1. monoclinic hafnium dioxide [P2₁/c], substitutional Tc impurity at the Hf site, spin-polarized, total moment 1 μB at charge state -4 and 0 μB at charge state -5: r2SCAN meta-GGA (remark: one charge is never the lowest (negative U); an unsure charge correction; such values missed their lab check) lattice relaxation energy in charge state -4, starting from the relaxed structure of charge state -5 0.78 eV, Huang–Rhys factor in charge state -4, starting from the geometry of charge state -5 21, effective phonon energy at charge -4, -4/-5 configuration coordinate 28 meV, lattice relaxation energy in charge state -5, starting from the relaxed structure of charge state -4 0.73 eV, Huang–Rhys factor in charge state -5, starting from the geometry of charge state -4 20, effective phonon energy at charge -5, -4/-5 configuration coordinate 27 meV